formula  symmetry  case  method  remark  result
MgCd2Hg2Te5  Imm2  (010) surface plane, 6.9 Å thick film  HSE06  -  electron affinity 3.74 eV
V4C3  Cmmm  neutral C vacancy (site 2 of 2), vanadium-rich, 28 atoms/cell  WC  doubtful: it includes the strain energy of another functional's geometry  defect formation energy -0.54 eV